Calculated properties

[PET-OMat-S (machine-learned potential)] hexagonal Sc3P2Bi (P63/mmc), -3% uniaxial strain along [0001]: strain energy per atom = 8.041 meV/atom, uniaxial stress (tension positive) = -3.768 GPa
[DFT-PBEsol] hexagonal La2O3, +4.5% shear strain between [1-100] and [0001]: strain energy per atom = 6.622 meV/atom, shear component of the stress tensor = 2.965 GPa
[r²SCAN+rVV10] trigonal WHf2S2Se4 (P3m1), -2.4% uniaxial strain along [1-100]: strain energy per atom = 5.680 meV/atom, uniaxial stress (tension positive) = -3.164 GPa
[PET-OMAD-S (machine-learned potential)] ZrCoGe (Pnma), +2% uniaxial strain along [010]: strain energy per atom = 2.438 meV/atom, uniaxial stress (tension positive) = 2.650 GPa
[DFT-PBEsol] rhombohedral BiSn2LaO6 (R-3), +1.5% uniaxial strain along [11-20], other dimensions held: strain energy per atom = 0.910 meV/atom, uniaxial stress (tension positive) = 1.529 GPa
[PBEsol+D3(BJ)] orthorhombic CuC2N3 (Cmcm), +3.6% shear strain between [001] and [100]: strain energy per atom = 0.087 meV/atom, shear component of the stress tensor = 0.076 GPa
[rigid-ion Morse (force field)] monoclinic Sc2GeO5 (C2/c), +1% uniaxial strain along [010]: strain energy per atom = 0.739 meV/atom, uniaxial stress (tension positive) = 1.858 GPa
[EAM (force field)] tetragonal Cu3Ag5 (I4mm), -2% uniaxial strain along [100]: strain energy per atom = 1.174 meV/atom, uniaxial stress (tension positive) = -1.195 GPa